DFT results

Task: estimate the DFT-r2SCAN result for Cu$_{7}$GaAl$_{6}$O$_{14}$ (No. 12).
Answer: shear modulus μ 85 GPa and Young's modulus (Y) 221 GPa

Q: What does DFT-r2SCAN give for CaO (P63/mmc)?
A: The ρ$_{calc}$ is 2.84 g/cc, the energy above the convex hull of competing phases is 101 meV/atom and the cohesive energy E$_{c}$ is 5.58 eV atom⁻¹.
As measured, CaO (Fm-3m) has a cohesive energy of 1062 kJ/mol (standard enthalpy of atomization). As measured, CaO (lime, cubic, Fm-3m) has a density of 3.32 g/cm³.